Computed values

- orthorhombic Mo1 Si6 W2 in C222, +1.6% [100] uniaxial strain: GGA-PBE calculated VBM–CBM gap 0.00 eV
- wurtzite lithium bromide, -1.5% [1-100] uniaxial strain: GW (G₀W₀@PBE) calculated VBM–CBM gap 7.39 eV [observed: unstrained LiBr (NaCl structure, Fm-3m): band gap = 7.6 eV]